Calculated properties

Se4V5 (I4/m), at a pressure of 12 GPa; DFT (PBEsol); atomic volume: 14.2 Å³ per atom
RbSc2Se4Tl (P-6m2); GAM; average electron effective mass: 1.01 m_0
Al2B2N3As (R3m); PET-OMAD-S (machine-learned potential) (remark: without LO-TO splitting); maximum zone-center phonon frequency (no LO-TO splitting): 1055 cm^-1
Mg3Pd2RuSi3 (P-62m); DFT (PBEsol); heat of formation: -0.53 eV per atom
HfZr2STe5 (Cm); rev-vdW-DF2; atomic volume: 29.1 Å³ per atom
Ga2In3P3Sb2 (Imm2); SevenNet-0 (machine-learned potential); atomic volume: 27.5 Å³ per atom
Al2FeIr2MnTa2 (P-4m2); PBEsol+SOC; near-Fermi-level density of states (DOS, window half-width ≈ 0.2 eV): 0.234 states/eV per atom; maximum local spin moment: 1.182 μB; largest absolute orbital contribution to an atom's magnetic moment: 0.013 μB
Cr2Mo4Ta3 (P-3m1), under uniaxial strain of +2.25% in the [1-100] direction; SevenNet-l3i5 (machine-learned potential); E(ε) − E(0): 2.483 meV per atom; uniaxial stress σ (positive in tension): 2.298 GPa